We ran RPBE//r2SCAN+rVV10 on the etch step COF2(g) → COF (on 1 As) + F (on 1 Ga) (COF2 breaking its C-F bond) on uncovered GaAs (110) crystal face (computational cell spanning 1.35 nm² in the surface plane) (remark: not checked against measurements; the path starts from an adduct; the saddle covers only a later part of the step; the saddle covers only part of the step) and found that its activation energy of the reverse reaction is 0.79 eV.

When the etch step (*Ge)2(*GeH)Ge(OH) + HCl(g) → (*Ge)(*GeH)GeCl(OH) + *GeH (HCl breaking the Ge-Ge back bond) on Ge(100)-2×1 with each dimer capped by one OH and one H and all OH aligned along one side of the row (the Ge whose 2.45 Å bond is severed, initially bonded to O (1.80 Å) and Ge (2.44, 2.45, 2.52 Å), simulation cell of 1.28 nm²) is calculated with r2SCAN+rVV10 (remark: this method missed its lab check on barriers; a higher saddle may lie on the way; a lower path may exist; the saddle covers only a later part of the step; the saddle covers only part of the step), the activation energy of the reverse reaction is 1.60 eV.

We ran RPBE//r2SCAN+rVV10 on the etch step (*NH)SiF(CH3)2 + HCl(g) → *NH2 + SiClF(CH3)2(g) (HCl breaking the last Si-N back bond) on (101)-oriented α-cristobalite SiO2 with 4.9 single surface silanol groups per square nanometer (computational cell spanning 1.63 nm² in the surface plane) (remark: r2SCAN+rVV10 missed its lab check on barriers; a higher saddle may lie on the way; the saddle covers only a later part of the step; the saddle covers only part of the step) and found that its Ea,rev (from adsorbed products) is 0.89 eV.

When the etch step (*Si)3Si• + CHF3(g) → (*Si)3SiF + CHF2(g) (the dangling bond taking F from CHF3) on Si(111), with one F on each top Si atom (1.15 nm² cell) is calculated with RPBE//r2SCAN+rVV10 (remark: r2SCAN+rVV10 missed its lab check on barriers; semilocal DFT tends to lower or remove radicals' barriers), the reverse activation barrier relative to the adsorbed products is 1.06 eV.